Q: What does HSE06+D3 give for trigonal PtHfS₄ (#164) (+2% biaxial strain parallel to (0001), zero out-of-plane strain)?
A: The calculated minimum vertical band gap is 2.142 eV, the strain energy is 10.38 meV atom⁻¹ and the half-trace of the in-plane stress tensor (compression negative) is 4.004 GPa.

Q: What does PBEsol give for rhombohedral CdMgC₂N₄ (#166) (m/n superlattice, m = 1, n = 1)?
A: The electron band mass is 0.87 m0.

Q: What does r2SCAN give for orthorhombic InAu₂Ag₂La (#44)?
A: The mean atomic volume is 21.2 A^3/atom.

Task: estimate the r2SCAN result for tetragonal SnZnNa₂Te₄ (#82).
Answer: directional harmonic mean hole mass ⟨1/mh*⟩⁻¹ 0.453 m0

Q: What does r2SCAN give for trigonal Sn₂NiInPd (#156)?
A: The D(E) averaged from about 0.2 eV below to about 0.2 eV above EF is 0.460 states/eV per atom.

Task: estimate the HSE06 result for HfZr3Nb2N6 (P-6m2).
Answer: frequency of the lowest Γ-point optical mode (negative values denote imaginary frequencies) 68.33 1/cm

Task: estimate the r2SCAN+D3(BJ) result for orthorhombic CBrN (#59) (6 GPa).
Answer: calculated energy band gap 4.42 eV

Task: estimate the HSE06 result for trigonal Lu₂O₂Te (#164) (-1% (101̄0) biaxial strain).
Answer: frequency of the lowest Γ-point optical mode (negative values denote imaginary frequencies) 100.3 1/cm